First-principles data

crystal; space group; theory; result
NaV4O8; Cm, monoclinic; HSE06; theoretical VBM–CBM gap 1.5 eV
K3AuO2; P42/mnm, tetragonal; r2SCAN; "m*_DOS (electrons) 5.1 mₑ; conduction band effective density of states Nc at 300 K 2.9e+20 per cm³; energy of the next conduction band above the lowest one 0.23 eV; valence-band hole effective mass 8.2 mₑ; hole DOS effective mass 21 mₑ; effective density of states for holes at T = 300 K 2.4e+21 per cm³"
RbCuI2Br6; P-1; r2SCAN+rVV10 shifted to the HSE06 gap; "long-wavelength refractive index 3.18; electronic dielectric constant 10.1; refractive index at 589 nm 1.79; optical birefringence (λ → ∞) 2.503; refractive-index anisotropy at 589 nm 1.994; direct absorption onset at α = 1 μm⁻¹ 0.88 eV"
Rb4Tl2S5; P-1; r2SCAN+rVV10; volume per atom 32 Å³/atom
Au4Zn5Al; C2/m, monoclinic; r2SCAN; "shear modulus G 17.8 GPa; modulus of elasticity in tension 50.9 GPa; Poisson ratio (ν) 0.43; crystal density 12.2 g cm⁻³; inverse volume compressibility 121 GPa; universal anisotropy factor AU 10"
Zn2InRuO6; C2/c, monoclinic; r2SCAN; energy offset ΔE to the next same-spin valence band 0.01 eV
AcIrBeN; P4/nmm, tetragonal; r2SCAN; "average Bader volume of Ac 21.7 Å³; average Bader volume of Ir 23.1 Å³; average Bader volume of Be 1.9 Å³; average Bader volume of N 17.0 Å³"
LaNi4Au; F-43m; r2SCAN; "Ni–Ni nearest-neighbor distance 2.48 Å; distance between the nearest lanthanum and nickel atoms 2.94 Å; distance between the nearest nickel and gold atoms 2.94 Å"
Ga4SnS7; Pc, monoclinic; r2SCAN; "∂Eg/∂p 83.5 meV/GPa; theoretical ∂Eg/∂(ln V) -2.84 eV; theoretical V(∂Eg^dir/∂V) -4.05 eV; inverse volume compressibility 34.0 GPa"
In2UMoO8; Cmmm; r2SCAN+U; absolute local spin moment on Mo including SOC 1.07 μ_B
NiZn3; Pm-3m, cubic; r2SCAN; "unscreened Drude plasma frequency ħω_p 8.20 eV; lowest plasmon frequency 13.66 eV; total solar absorptance of an opaque surface 31 %; daylight transmission at 10 nm thickness 29 %; mean interband ε″ (800–2500 nm) 6.6"
LiGdPdSn; F-43m, cubic; r2SCAN; "second-order elastic constant C11 132 GPa; second-order elastic constant C12 64.1 GPa; second-order elastic constant C44 60.1 GPa"
BaHfBi2; R-3m; r2SCAN+rVV10; "Ba 5p orbital occupancy per atom 6.0; barycentre of the filled part of the Ba 5p band referenced to the Fermi energy -14.00 eV; Hf 5d orbital occupancy per atom 2.7; Bi 6s orbital occupancy per atom 1.7; barycentre of the filled part of the Bi 6s band referenced to the Fermi energy -10.73 eV; Bi 6p orbital occupancy per atom 4.2"
BiSb3Se6; P21/m, monoclinic; r2SCAN shifted to the HSE06 gap + SOC; "theoretical onset–gap separation (E_onset − E_gap) 0.27 eV; direct absorption onset at α = 10 μm⁻¹ 1.37 eV; direct optical absorption coefficient α at λ = 589 nm 39 per μm; photovoltaic efficiency limit of a 0.5 μm film from direct optical transitions 15.0 %"
La4SbTe7; P-4m2, tetragonal; r2SCAN+rVV10; "shear modulus G 31.1 GPa; modulus of elasticity in tension 79.4 GPa; Poisson ratio (ν) 0.28; crystal density 6.88 g cm⁻³; inverse volume compressibility 59.3 GPa; universal anisotropy factor AU 0.30"
Hf3Ti2Bi4; C2/m; r2SCAN; "Hf 5d orbital occupancy per atom 3.1; barycentre of the filled part of the Hf 5d band referenced to the Fermi energy -2.17 eV; Ti 3d orbital occupancy per atom 2.9; barycentre of the filled part of the Ti 3d band referenced to the Fermi energy -1.47 eV; Bi 6s orbital occupancy per atom 1.6; barycentre of the filled part of the Bi 6s band referenced to the Fermi energy -11.58 eV"
Li2CoP2O7; C2/c, monoclinic; r2SCAN+U shifted to the HSE06 gap; "long-wavelength refractive index 1.57; electronic dielectric constant 2.46; refractive index at 589 nm 1.58; optical birefringence (λ → ∞) 0.012; refractive-index anisotropy at 589 nm 0.012; Vd 60"
SrPdPtSn2; I-4m2, tetragonal; r2SCAN; "CIELAB lightness L* 75; colour parameter a* 3; b* (CIELAB color) 17; CIELAB chroma C* 17"
AgSnP2Se6; C2; r2SCAN+rVV10; DOS(EF) (with SOC) 0.38 per eV per atom
NaAg2Br2Cl; Cmc21, orthorhombic; r2SCAN+rVV10; "mh* (∥ c) 2.2 mₑ; m*h,b 2.4 mₑ; a-axis hole mass mh,a 5.5 mₑ"
Nb3GeC; Cmcm, orthorhombic; r2SCAN; bulk modulus B0 220 GPa
TaV6Mo2; C2/m; r2SCAN; second-order elastic constant C46 -1.1 GPa
YCuAuGe2; I-4m2, tetragonal; r2SCAN; "zz component of the Y electric-field-gradient tensor in its principal axis system 0.94 ×10²¹ V/m²; asymmetry parameter of the electric field gradient at Y 0.00; zz component of the Cu electric-field-gradient tensor in its principal axis system -0.79 ×10²¹ V/m²; asymmetry parameter of the electric field gradient at Cu 0.00; magnitude of the Cu quadrupole coupling constant 4.23 MHz; frequency of the uppermost Cu NQR line 2.11 MHz"
LaFeCo2; R-3m, rhombohedral; r2SCAN; bulk modulus B0 85 GPa